Computed values

When hexagonal HgZnSe2 (P6_3mc) is calculated with PBE+D4 (remark: doubtful: it includes the strain energy of another functional's geometry), the formation energy is -0.4 eV per atom. We ran MS2 on tetragonal potassium tetrafluoroaluminate (KAlF4) (P4/mbm) (remark: doubtful: it includes the strain energy of another functional's geometry) and found that its formation energy is -3.3 eV per atom.